Simulation summary

Within r2SCAN+D3(BJ), Sc2Ga2AlN5 (No. 160) is found to have a lowest zone-center optical phonon frequency (negative if imaginary) of 100.2 cm-1, a mean electronic dielectric constant ε_∞ of 7.432, a long-wavelength refractive index n_∞ averaged over polarisation directions of 2.726 and a double refraction (n_e − n_o) of -0.050.
Within r²SCAN, RbAsS2 (No. 9) ((010) in-plane biaxial strain of +1%) is found to have a lowest zone-center optical phonon frequency (negative if imaginary) of 31.02 cm-1, a mean electronic dielectric constant ε_∞ of 3.910 and a long-wavelength refractive index n_∞ averaged over polarisation directions of 1.977.
LuHOSe (No. 11) was studied in BLYP, where its calculated direct band gap equals 2.856 eV.
Ca2VO3 (No. 71) (uniaxial [010] strain of -0.8%) was studied in r²SCAN, where its magnetic moment per atom equals 0.00 Bohr magnetons per atom.
Al2TeSe4 (No. 87) ((001) in-plane biaxial strain of +1%) was studied in LDA, where its volume equals 24.5 Å³ per atom.
TlHF2 (R-3m) (-1% uniaxial strain along [0001]) was studied in HSE, where its calculated direct band gap equals 5.585 eV.
LiAgTeBr6 (No. 146) was studied in r2SCAN+D3(BJ), where its max. Γ phonon freq. (computed cell) equals 238.8 cm-1 and its alloy formation enthalpy from the R-3 parent compounds Ag2TeBr6 and Li2TeBr6 equals 3.290 meV per atom.
Within r2SCAN+D3(BJ)-ATM, Ag2Sb (Fm-3m) is found to have a formation energy of 0.13 eV per atom.
Sr2CaAu (No. 99) was studied in PBEsol+D3(BJ) (remark: doubtful), where its Fermi-surface average of v_F equals 3.397 10⁵ m/s.
La2TiNbGe2 (No. 115) was studied in HSE, where its volume equals 24.0 Å³ per atom.
Within optB88-vdW, GeZr4S3Se7 (No. 156) is found to have a formation energy of -1.28 eV per atom.
PtCu3 (No. 221) was studied in vdW-DF2, where its electronic DOS in a window of about ±0.2 eV centered on the Fermi energy equals 0.418 states/eV per atom and its Fermi-surface average of v_F equals 6.325 10⁵ m/s.
CuGaSTe (No. 24) was studied in LDA, where its electron effective mass equals 0.08 m_0.
PtRuCuAl3 (No. 25) was studied in vdW-DF-cx, where its volume equals 16.1 Å³ per atom.
Within GGA-PBEsol, W3Mo3Rh2 (P-4m2) is found to have a formation energy of 0.09 eV per atom.
Mg4Co3PtSb4 (No. 215) was studied in r2SCAN+rVV10, where its electronic DOS in a window of about ±0.4 eV centered on the Fermi energy equals 0.734 states/eV per atom.